Simulation summary

Calculations on the (001) surface of MnFe3Ni2 (space group C2/m) (15.6 Å film) with MACE-MPA-0 (machine-learned potential) yield an E_surf of 2.57 J/m2. Calculations on a (11-20)-oriented surface of BaMgBiH (space group P3m1) (7.2 Å thin film) with MS-PBEl (remark: doubtful: it includes the strain energy of another functional's geometry) yield an E_surf of 0.52 J/m2. Calculations on a (110)-oriented surface of PdNiSb (space group F-43m) (10.4 Å thin film) with r2SCAN+rVV10 yield an E_surf of 1.42 J/m2. Calculations on the (010) surface of FeP4 (space group C2221) (10.1 Å film) with PET-OMat-S (machine-learned potential) yield an E_surf of 1.70 J/m2. Calculations on a (11-20)-oriented surface of ordered Ga0.5Al0.5P (space group R-3m) (5.8 Å thin film) with r2SCAN yield an E_surf of 1.08 J/m2. With r2SCAN, we obtain for a (111)-oriented surface of strontium (space group Im-3m) (8.1 Å thin film) an E_surf of 0.47 J/m2. Calculations on the (001) surface of FePt2 (space group I4/mmm) (11.3 Å film) with MS1 (remark: doubtful: it includes the strain energy of another functional's geometry) yield an E_surf of 1.74 J/m2. Calculations on the (110) surface of TiSnS3Se (space group Imm2) (15.1 Å film) with PET-OMat-S (machine-learned potential) yield an E_surf of 0.24 J/m2. Calculations on the (100) surface of SrCaTi2O6 (space group I-42m) (5.4 Å film) with r2SCAN yield an E_surf of 1.02 J/m2. Calculations on a (0001)-oriented surface of Ta2Mo3 (space group R-3m) (9.3 Å thin film) with HSE06 (remark: doubtful: it includes the strain energy of another functional's geometry) yield an E_surf of 3.88 J/m2. With r2SCAN, we obtain for the (100) surface of TaRuRhGa (space group I-4m2) (10.3 Å film) an E_surf of 2.58 J/m2. Calculations on the (110) surface of YAgCuIn (space group F-43m) (4.8 Å film) with PBEsol yield an E_surf of 1.19 J/m2. Calculations on a (110)-oriented surface of TaNi2Al (space group Fm-3m) (12.6 Å thin film) with LDA (remark: doubtful: it includes the strain energy of another functional's geometry) yield an E_surf of 2.38 J/m2. With PBEsol, we obtain for a (100)-oriented surface of ordered Ga0.2Al0.8Sb (space group I-4m2) (8.7 Å thin film) an E_surf of 0.62 J/m2. With PBEsol, we obtain for a (111)-oriented surface of RhIn2 (space group Fm-3m) (7.2 Å thin film) an E_surf of 0.98 J/m2. With r2SCAN, we obtain for a (110)-oriented surface of Mg3Y2 (space group P4/mmm) (7.9 Å thin film) an E_surf of 0.96 J/m2. With EAM (force field), we obtain for a (100)-oriented surface of NiCu2Al (space group I-4m2) (9.1 Å thin film) an E_surf of 1.48 J/m2. With HSE12s, we obtain for a (110)-oriented surface of HfPd2Ag (space group P4/mmm) (7.2 Å thin film) (remark: doubtful: it includes the strain energy of another functional's geometry) an E_surf of 1.43 J/m2. Calculations on a (11-20)-oriented surface of LiBaBi (space group P63/mmc) (7.5 Å thin film) with vdW-DF-cx yield an E_surf of 0.85 J/m2. With MS0, we obtain for a (100)-oriented surface of BeZn2Te3 (space group Imm2) (4.2 Å thin film) (remark: doubtful: it includes the strain energy of another functional's geometry) an E_surf of 0.27 J/m2. With r2SCAN, we obtain for the (100) surface of AgCuAl (space group I4mm) (6.3 Å film) an E_surf of 1.43 J/m2. With PBEsol, we obtain for a (100)-oriented surface of Sr2Ca2Bi2S (space group I4/mmm) (10.3 Å thin film) an E_surf of 0.55 J/m2. Calculations on the (110) surface of TaMoNiAl (space group F-43m) (8.7 Å film) with MACE-MPA-0 (machine-learned potential) yield an E_surf of 1.86 J/m2. With LDA, we obtain for a (110)-oriented surface of Pd5Ag2 (space group C2/c) (9.0 Å thin film) (remark: doubtful: it includes the strain energy of another functional's geometry) an E_surf of 2.05 J/m2. Calculations on the (0001) surface of BaMo3Te3 (space group P63/m) (4.6 Å film) with PET-MAD-S 1.6 (machine-learned potential) yield an E_surf of 0.76 J/m2. Calculations on a (110)-oriented surface of HfTiMoNi (space group F-43m) (8.8 Å thin film) with PBEsol yield an E_surf of 2.35 J/m2. Calculations on a (110)-oriented surface of Ti2TaNi (space group P4/mmm) (6.3 Å thin film) with MACE-MPA-0 (machine-learned potential) yield an E_surf of 1.93 J/m2. Calculations on a (0001)-oriented surface of MgNi3 (space group P63/mmc) (8.2 Å thin film) with SevenNet-l3i5 (machine-learned potential) yield an E_surf of 1.48 J/m2. With r2SCAN, we obtain for the (001) surface of Zr3NbN3 (space group Cmcm) (9.2 Å film) an E_surf of 1.67 J/m2. Calculations on a (110)-oriented surface of NbRu2Fe (space group P4/mmm) (4.4 Å thin film) with LDA (remark: doubtful: it includes the strain energy of another functional's geometry) yield an E_surf of 2.48 J/m2. With r2SCAN+SOC, we obtain for a (11-20)-oriented surface of ordered Cd0.2Zn0.8Se0.4Te0.6 (space group R3m) (8.4 Å thin film) (remark: doubtful: it includes the strain energy of another functional's geometry) an E_surf of 0.24 J/m2. Calculations on a (10-11)-oriented surface of Ca4Ga2Al (space group R-3m) (13.1 Å thin film) with LDA (remark: doubtful: it includes the strain energy of another functional's geometry) yield an E_surf of 0.90 J/m2.